Calculated properties

formula & case & theory & remark & result \\
\hline
an extra Re atom in amorphous W50Si20N30 & relaxed from the largest voids, mean over sites & r2SCAN meta-GGA & this method missed its lab check; a learned potential made the glass; a lower path may be missing; single hops understate the barrier to diffusion & lowest hopping barrier (single jump) 1.71 eV \\
an extra In atom in amorphous Ru70Ta30 & relaxed from the largest voids, mean over sites & PBEsol on r²SCAN geometries & the same calculation in r2SCAN missed its lab check; a learned potential made the glass; other atoms move most in some hops; single hops understate the barrier to diffusion & lowest hopping barrier (single jump) 1.83 eV \\
indium interstitial in amorphous Cu$_{50}$Zr$_{50}$ & geometry-optimized from the largest cavities, site average & RPBE on r²SCAN geometries & the same calculation in r2SCAN missed its lab check; a learned potential made the glass; some hops don't start from their lowest state; some hops end in hardly any well; single hops understate the barrier to diffusion & lowest hopping barrier (single jump) 0.72 eV \\
zirconium interstitial in amorphous Ti$_{47}$N$_{33}$O$_{20}$ & geometry-optimized from the largest cavities, site average & PBEsol on r²SCAN geometries & the same calculation in r2SCAN missed its lab check; a learned potential made the glass; single hops understate the barrier to diffusion & lowest hopping barrier (single jump) 1.75 eV; E$_{sol}$(TS) of the lowest-barrier hop, ref. bulk Zr 0.21 eV \\